Compound; Symmetry; Functional; Computed direct gap E_g^dir [eV]
AgCd2InSe4; Pmn21; HSE06; 1.29